Simulation summary

Task: estimate the r2SCAN+rVV10 result for a surface Cu atom (bonded to 8 Cu, and to N of the adsorbate; 0.2 Å above the adsorbate-free surface's top heavy atom; one of 3 alike) beside the adsorbed product of the step Ti(NMe2)4 → Ti(NMe2)3* + NMe2* on clean Cu(100) (areal coverage of 0.99 per square nanometer) (remark: the product may have lower forms).
Answer: min. Cu-Cu bond distance 2.51 angstrom, longest Cu-Cu bond distance 2.60 angstrom and surface–adsorbate Cu–N bond length 2.00 angstrom